{"formula": "Al2Rh3Ta", "sg": "P4/mmm", "xc": "r²SCAN", "formation energy from the elements [eV atom⁻¹]": -0.97}
{"formula": "Co2NiSb6", "sg": "P-31m", "xc": "r²SCAN", "formation energy from the elements [eV atom⁻¹]": -0.06}
{"formula": "HfPd9Zn2", "sg": "P4/mmm", "xc": "r²SCAN", "formation energy from the elements [eV atom⁻¹]": -0.52}
{"formula": "BeBr5KPb", "sg": "C2/c", "xc": "r²SCAN+rVV10", "formation energy from the elements [eV atom⁻¹]": -1.28}
{"formula": "IrMg2NiO6", "sg": "P2_1/c", "xc": "r²SCAN+U", "formation energy from the elements [eV atom⁻¹]": -1.77}
{"formula": "TiPt6Al", "sg": "P4/mmm", "xc": "r²SCAN", "formation energy from the elements [eV atom⁻¹]": -0.85}
{"formula": "Ba8PdPt3", "sg": "R-3m", "xc": "r²SCAN+rVV10", "formation energy from the elements [eV atom⁻¹]": -0.61}
{"formula": "C8H16Br4S2Te", "sg": "P21/c", "xc": "r²SCAN+rVV10", "formation energy from the elements [eV atom⁻¹]": -0.21}
{"formula": "NbFeRhZn", "sg": "F-43m", "xc": "r²SCAN", "formation energy from the elements [eV atom⁻¹]": -0.24}
{"formula": "MgSb2Se4", "sg": "Cmc21", "xc": "r²SCAN+rVV10", "formation energy from the elements [eV atom⁻¹]": -0.63}
{"formula": "O9Sr3Te2", "sg": "P6_3/mmc", "xc": "r²SCAN", "formation energy from the elements [eV atom⁻¹]": -2.11}
{"formula": "MnNb2O9Sr3", "sg": "P-3m1", "xc": "r²SCAN+U", "formation energy from the elements [eV atom⁻¹]": -3.13}
{"formula": "ordered In2.5Ga0.5Sn", "sg": "Pbam", "xc": "r²SCAN", "formation energy from the elements [eV atom⁻¹]": 0.08}
{"formula": "Cu2F6Ge", "sg": "P4_2/mnm", "xc": "r²SCAN", "formation energy from the elements [eV atom⁻¹]": -1.93}
{"formula": "Cu12Ga3Mn", "sg": "P4/mmm", "xc": "r²SCAN", "formation energy from the elements [eV atom⁻¹]": -0.07}
{"formula": "Ni3C", "sg": "Pnma", "xc": "r²SCAN", "formation energy from the elements [eV atom⁻¹]": 0.11, "lab value": "Ni3C (R-3c): formation enthalpy 9.2 kcal/mol, or 0.0997 eV/atom (298 K)"}
{"formula": "Ta5AlP2", "sg": "I4/mcm", "xc": "r²SCAN", "formation energy from the elements [eV atom⁻¹]": -0.68}
{"formula": "CuMgPtO4", "sg": "Imma", "xc": "r²SCAN+U", "formation energy from the elements [eV atom⁻¹]": -1.42}
{"formula": "Al4CuGa3La2", "sg": "P-4m2", "xc": "r²SCAN", "formation energy from the elements [eV atom⁻¹]": -0.53}
{"formula": "AgAmBr6Cs2", "sg": "Fm-3m", "xc": "r²SCAN+rVV10", "formation energy from the elements [eV atom⁻¹]": -1.69}
{"formula": "CsAgCdTe2", "sg": "I-4m2", "xc": "r²SCAN+rVV10", "formation energy from the elements [eV atom⁻¹]": -0.72}
{"formula": "Au2RhY8", "sg": "C2/m", "xc": "r²SCAN", "formation energy from the elements [eV atom⁻¹]": -0.52}
{"formula": "As2Ca2Pd", "sg": "C2/m", "xc": "r²SCAN", "formation energy from the elements [eV atom⁻¹]": -1.10}
{"formula": "KMn6O24P7", "sg": "P2_1/m", "xc": "r²SCAN+U", "formation energy from the elements [eV atom⁻¹]": -2.48}